First-principles data

Ethanol adsorbed on β-Si3N4(0001) surface with OH and NH densities of 6.0 and 6.0 nm⁻², respectively (1.50 nm² periodic slab model) was studied in r2SCAN+rVV10 (remark: the slab has a lower form), where its d(O_ads–H_surf), shortest equals 1.71 Å, its d(H_ads–O_surf), shortest equals 1.89 Å and its net QTAIM (Bader) charge of the adsorbed species equals 0.04 e.